According to transition-state theory on HSE06-D3(BJ)//r²SCAN+rVV10, (ethylcyclopentadienyl)(pyrrolyl)ruthenium adsorbed on methylated amorphous SiO2 (a model of SiOCH), with 2.8 Si-CH3 and 1.4 OH per nm² (1.45 nm² cell) (remark: not checked against measurements; one patch of a glass that a learned potential made; the slab may have a lower form) has a Arrhenius activation energy of molecular desorption (250 °C) of 1.10 eV, a log10 of the rate constant of molecular desorption in s⁻¹ (150 °C) of 5.3, a log10 of the rate constant of molecular desorption in s⁻¹ (250 °C) of 7.8, a log10 of the rate constant of molecular desorption in s⁻¹ (350 °C) of 9.5 and a log10 of the rate constant of molecular desorption in s⁻¹ (450 °C) of 10.7.